Computed values

We ran rev-vdW-DF2//r2SCAN+rVV10 on Mo(CO)6 adsorbed on amorphous SiO2 with 4.1 OH per nm² (coverage 0.69 per nm², intact) (remark: the same calculation in r2SCAN+rVV10 missed its lab check; one small patch, and a learned potential made the glass; the surface is metastable, as it has a lower form) and found that its binding energy to the surface (negative if bound) is -0.64 eV.
We ran B3LYP-D4/C-PCM with 12 explicit outer waters on [Zn(HS)(H2O)4]⁺ dissolved in water (trigonal bipyramidal, singlet; ligand, in any protonation state: sulfide) and found that its mean bond length from Zn to HS is 2.331 Å, its ⟨r(Zn–OH2)⟩ is 2.121 Å, its count of donated hydrogen bonds to outer-sphere water is 8 and its number of solute–outer water hydrogen bonds with the solute as acceptor is 3.
When a Cl atom (bonded to P; one of 3 alike) of intact adsorbed PCl3 on bare Si(100), with buckled dimers (p(2×2)) (coverage 0.85 per nm²) is calculated with HSE06 ΔSCF on r2SCAN+rVV10 geometries (remark: its lab check passed, but had no case like this; at best metastable, as a reacted form is lower; less sure, as electrons probably drifted into a level that the hole pulls down), the binding energy Eb of the chlorine 2p3/2 level with respect to the vacuum level of the surface without adsorbates (calibrated to one measured line) is 205.32 eV.
We ran PBE0-D3(BJ)/SMD//B3LYP-D4 on the aqueous cleavage of the Si-N bond of Si(NHSiH3)2F-NHSiH3 (a cluster model of silicon nitride) by HO2⁻ (keeping its O-O bond) (3 further explicit waters, etchant at 1 mol/L, associative path) (remark: this method missed its lab check; the change with temperature is unreliable; ωB97M-V's Si-N barriers are far below those from measured etch rates) and found that its log10(k_Eyring/s⁻¹) per bond at 80 °C with 1 mol/L etchant is 6.1.
When the reaction Ru(EtCp)(dmpd)* + H* → Ru(EtCp)* + Hdmpd* on Ru(0001) (Hdmpd: 2,4-dimethyl-1,3-pentadiene, dmpd: 2,4-dimethylpentadienyl) is calculated with optB88-vdW//rev-vdW-DF2 (remark: the same calculation in rev-vdW-DF2 missed its lab check; an adsorbed state has a lower form, perhaps behind a barrier; the path may rise further; only an estimate, as no saddle converged), the ΔE‡ from the separately adsorbed reactants is 1.10 eV.
When Ti-doped antipolar orthorhombic Pbca HfO2 with 6.25% of the cation sites occupied by Ti (clamped to the polar phase's (111) plane at +2% biaxial strain, in its own lowest orientation, one quasi-random Hf30Ti2O64 cell) is calculated with r2SCAN+rVV10 (remark: not checked against measurements), the ΔE vs. polar Pca21 film is 0.8 meV per formula unit.
We ran r²SCAN on an In atom (bonded to 5 O; 3.67 Å from the defect) at an O vacancy holding one H (charge +1; as H on metal; the missing O was bonded to 2 Ga and 1 Zn; nearest metals Zn at 2.0 Å, Ga at 2.5 Å, Ga at 3.3 Å, In at 3.6 Å and In at 3.7 Å) in low-density amorphous InGaZnO4 (4.75 g/cm³) (remark: such values missed their lab check, which had only other elements; a learned potential made the glass; includes a lasting rearrangement of the glass) and found that its ¹¹⁵In C_Q is 308 MHz and its asymmetry parameter of the nuclear quadrupole interaction is 0.39.
When NF3 on (2×1) Si0.5Ge0.5(100) with the dimer dangling bonds saturated by chlorine, one Cl per dimer atom (coverage 0.82 per nm², intact) is calculated with r2SCAN+rVV10 (remark: not checked against measurements; one random arrangement of the alloy; at best metastable, as a reacted form is lower in r2SCAN+rVV10), the binding energy to the surface (negative if bound) is -0.17 eV.
We ran r²SCAN on an O vacancy holding one H in amorphous In-Ga-Zn oxide (In:Ga:Zn = 1:4:1) (mean over sites) (remark: a learned potential made the glass; not checked against measurements; the RPA puts such levels lower in energy; some of its traps are shallow in r2SCAN, and may ionise in a larger cell) and found that its charge-state transition level (+1/-1) under the CBM is -0.73 eV and its Ec − E(+1/-1), both charge states taken after any downhill hop is -0.79 eV.
When OH adsorbed on amorphous Al2O3 with 7.2 F per nm² (coverage 0.90 per nm², intact) is calculated with r2SCAN+rVV10 (remark: one small patch, and a learned potential made the glass; the surface is metastable, as it has a lower form), the slab deformation energy is 4.33 eV, the deformation energy of the adsorbate is 0.00 eV, the interaction energy of the deformed adsorbate and surface is -6.44 eV, the ΔEc,nl on adsorption (nonlocal dispersion term) is -0.14 eV, the zero-point energy change upon adsorption (ΔZPE) is 0.18 eV and the top harmonic vibrational wavenumber of the adsorbate is 3499 cm^-1.
When Al-doped polar orthorhombic HfO2 (Pca2₁) with Al on 6.25% of cation sites and charge-compensating vacancies on 1.56% of O sites ((001) film at -2% biaxial strain, one quasi-random Hf30Al2O63 cell, uniform polarization reversal through the tetragonal structure) is calculated with HSE06 on r2SCAN+rVV10 geometries (remark: not checked against measurements), the polarization switching barrier is 67.1 meV per formula unit.
When the gas-phase dissociation GeHMeCl → GeMeCl + H is calculated with ωB97M-V//ωB97X-D3(BJ) (remark: not checked against measurements), the bond strength (BDE, 0 K) is 1.77 eV.
We ran PBE0-D3(BJ)/SMD//B3LYP-D4 with 12 explicit outer waters on the aqueous equilibrium [HfCl2(OH)2(H2O)2] ⇌ [HfCl2(OH)3(H2O)]⁻ + H⁺ (remark: the same calculation in ωB97M-V/SMD missed its lab check; the method's mean absolute error on like measurements is 2.2 log units) and found that its pK_a at 25 °C is 3.6.
We ran r²SCAN on a Zn atom (bonded to 4 O; 3.01 Å from the defect) at interstitial H (charge +1; as a hydroxyl; nearest metals Zn at 2.4 Å, Ga at 2.5 Å, Zn at 2.6 Å, Zn at 2.8 Å and Zn at 2.9 Å) in amorphous In-Ga-Zn oxide (In:Ga:Zn = 1:3:6) (remark: not checked against measurements; a learned potential made the glass; without the cell's charged background, about 0.2 eV higher per unit of positive charge; with the core hole its sign may differ) and found that its initial-state chemical shift of the Zn 1s binding energy from its mean in the defect-free film is -0.47 eV and its initial-state zinc 1s core-electron binding energy minus that of the same atom without the defect is 0.18 eV.
When the product complex of the gas-phase ligand exchange Rh(C2H4)2(acac) + BH3 → RhH(C2H4)2 + BH2OC(CH3)(CHC(CH3)(O)) (singlet; acac: acetylacetonate) is calculated with ωB97X-D3(BJ), the Rh–O separation for the bond that undergoes scission in the reaction is 3.46 Å, the Rh-O Mayer bond order (bond broken by the reaction) is 0.00, the B–H separation for the bond that undergoes scission in the reaction is 2.77 Å, the B-H Mayer bond order (bond broken by the reaction) is 0.00, the d(Rh–H) for the bond formed by the reaction is 1.49 Å and the Mayer bond order of the new Rh–H bond made by the reaction is 0.95.
When Hf3Al3C5 (P63/mmc) (r2SCAN structure) is calculated with LAK + Boltzmann transport with a constant mean free path (remark: not checked against measurements), the transverse orbital magnetoresistance ratio averaged over three axes for field times mean free path of 100 T nm is 0.75 %, the transverse orbital magnetoresistance ratio averaged over three axes for field times mean free path of 1000 T nm is 45 %, the three-axis-averaged longitudinal orbital magnetoresistance at Bλ = 100 T·nm is 0.016 % and the three-axis-averaged longitudinal orbital magnetoresistance at Bλ = 1000 T·nm is 0.60 %.
When H2S adsorbed on bare tetragonal W2N(001), of the β-Mo2N type (coverage 0.68 per nm², intact) is calculated with RPBE (remark: the clean slab may have lower forms; the surface is metastable, as it has a lower form; at best metastable, as a reacted form is lower in r2SCAN+rVV10; a bond of the surface opens), the shortest bond from adsorbate S to surface W is 2.58 Å.
We ran r2SCAN+rVV10 on near-interface O vacancy in Si4O5N2/Si(001) (1.9 Å into the amorphous Si4O5N2 from interface 1, total charge 0, reaction: Si-Si + H2 → Si-H + H-Si) (remark: one path at one site in one model; not checked against measurements) and found that its forward reaction barrier is 1.77 eV, its reverse barrier is 2.11 eV and its reaction energy, ΔE is -0.34 eV.
We ran r²SCAN on a boron–nitrogen divacancy (v_B–v_N) in cubic BN (in its lowest form at each charge) (remark: not checked against measurements) and found that its charge-state transition level (-1/-2) referenced to the VBM is 2.37 eV, its pressure derivative of the (-1/-2) level position above the valence-band maximum is 6 meV/GPa and its linear pressure coefficient of E_CBM − ε(-1/-2) is -2 meV/GPa.
When a Mo-on-Hf substitution in baddeleyite-type HfO2 (in its lowest form at each charge) is calculated with HSE06 (remark: the supercell may bias an open shell's anisotropy; not checked against measurements), the lowest of the three principal elastic dipole components, charge -1, Fermi level pinned to the VBM (positive = lattice dilation) is -1.8 eV, the elastic dipole tensor, middle principal component, q = -1, EF at VBM, positive if the defect expands the lattice is 1.7 eV and the maximum principal elastic dipole, charge -1, EF − E_VBM = 0 (positive for expansion) is 7.4 eV.
When N on the O site in sinoite (Si2N2O) (charge 0, spin 1/2, about Cs symmetry, nucleus: N with 3 Si at 1.72 to 1.73 Å, 2.76 Å from the atom with the most spin, mean of 2 alike) is calculated with HSE06, the local p-channel spin population (PAW-sphere projection) is 0.021 electrons.
We ran r2SCAN+rVV10 on polar orthorhombic ZrO2 with Ti substituting for 6.25% of the cations (stress-free, one quasi-random Zr30Ti2O64 cell, uniform polarization reversal with oxygen crossing the cation planes, through Pbcm) and found that its volume per cation at the transition state is 32.77 Å3 and its calculated bandgap (at the transition state) is 3.57 eV.
We ran HSE06 on r2SCAN geometries on an O atom (bonded to 1 In and 3 Zn; 3.57 Å from the defect) at interstitial H (charge +1; as a hydroxyl; nearest metals Zn at 2.4 Å, In at 2.5 Å, Zn at 2.6 Å, In at 2.6 Å and In at 2.7 Å) in amorphous In-Zn oxide (In:Zn = 1:1) (remark: such values missed their lab check; a learned potential made the glass) and found that its ¹⁷O quadrupole coupling C_Q (eQV_zz/h) is 3.24 MHz.
When an ordered alloy with B substituting for 1 of 8 Al atoms in AlN (#186) (wurtzite structure, neutral Al7BN8 cell of symmetry P3m1, in tension along [0001], other stresses relaxed) is calculated with r²SCAN (remark: not checked against measurements; earlier instabilities weren't tested), the relative change in theoretical tensile strength σth vs. the pure host is -34.9 %.
We ran r²SCAN on the +2 charge state of a peroxide created by self-trapping of holes in a-Ga-Zn-O (Ga-to-Zn ratio of 5 to 1) (on atoms within a few Å of an O site at the top of the valence band, originally bonded to Ga at 1.81 Å, Zn at 1.88 Å, Zn at 1.96 Å) (remark: a learned potential made the glass; not checked against measurements, and a related check on crystals missed; one site in one model; the holes would rather be in the valence band) and found that its charge-state transition level (+2/0) under the CBM is 2.48 eV and its charge-state transition level (+2/0) referenced to the VBM is -0.33 eV.
When the elementary step SiH2OH* + * → SiHOH* + H* on Mo(110) is calculated with r2SCAN+rVV10//rev-vdW-DF2 (remark: not checked against measurements), the ΔE_rxn (species adsorbed separately) is -0.47 eV.
When gaseous Zr(NMe2)2(OH)2 is calculated with PBE0-D3(BJ), the Zr-N internuclear separation (center-ligand) is 2.044 Å, the Zr-O internuclear separation (center-ligand) is 1.946 Å, the q_IAO of the central Zr is 1.56 e and the q_Bader(Zr), central atom is 2.54 e.
When the equilibrium [PtCl4(H2O)2](aq) + Cl⁻(aq) ⇌ [PtCl5(H2O)]⁻(aq) + H2O is calculated with LC-ωPBE-D3(BJ)/SMD//B3LYP-D4 with no outer waters (remark: the same calculation in ωB97M-V/SMD missed its lab check; the method's mean absolute error on like measurements is 8.8 log units), the binding constant expressed as log10 K at 25 °C is 12.9.
When a Si atom (in C3H9Si; bonded to 3 C, and to O of the surface) of the adsorbed product of the step O-H* + SiMe3(NMe2) → O-SiMe3* + HNMe2 on fully oxygen-covered TiN(111), with the O adatoms extending the N sublattice and a third of them carrying H (coverage 1.08 per nm²) is calculated with RPBE ΔSCF on r2SCAN+rVV10 geometries (remark: not checked against measurements; an idealized termination; the product may have lower forms; the hole is probably overscreened in this small cell), the core-level Si 2p3/2 binding-energy shift (relative to Si bonded to N and 3 C in gaseous SiMe3(NMe2), after adding the adsorbate-free surface's work function) is -1.27 eV.
When the reaction of aqueous HF with Si(SiH3)2(OH)-H (a cluster model of silicon) that breaks the Si-H bond (3 further explicit waters, etchant at 1 mol/L, associative path) is calculated with ωB97M-V/SMD//B3LYP-D4 (remark: this method missed its lab check; in ωB97M-V/SMD it lies below a neighboring minimum, so is no barrier from that side), the G_rel of the 1st TS (Si–F formation with 2-fold H transfer, 25 °C, separated reactants as reference) is 57.4 kJ/mol.
When a surface Al atom (bonded to 6 Ru and 4 Al, and to C of the adsorbate; level with the adsorbate-free surface's top heavy atom) beside reacted ZnMe2 (split into CH3Zn (on Ru) and CH3 (on Al and Ru)) on bare RuAl(110) (coverage 1.00 per nm²) is calculated with RPBE ΔSCF on r2SCAN+rVV10 geometries (remark: its lab check passed, but had no case like this; its calibration, in a metal, may not carry over; other products may be lower), the Al 2p3/2 core-electron binding energy (CEBE) from EF on a scale anchored to one measured line is 72.37 eV.
We ran r²SCAN on one H atom captured in an O vacancy in a-InGaZnO_x (In:Ga:Zn = 1:1:4) (charge -1, with H bonded to Zn at 1.67 Å, Zn at 1.79 Å, Zn at 2.04 Å, and 2.36 Å from the nearest O) (remark: a learned potential made the glass; this method's wavenumbers just missed their lab check) and found that its highest harmonic vibrational frequency of H is 1438 cm^-1 and its H Bader charge is -0.43 e.